DFT results

Sc2AgGa (space group Fm-3m), neutral Ga-on-Ag antisite, 32-atom cell by r²SCAN → density of states within about 0.4 eV of the Fermi energy 0.694 states/eV per atom
HfSn3O8 (space group Cm), In_{Sn} (site 1 of 3), 1 out of 9 by r2SCAN+D3(BJ) → total spin magnetic moment of the cell 1 μ_B, maximum spin magnetic moment on a single atom 0.528 μ_B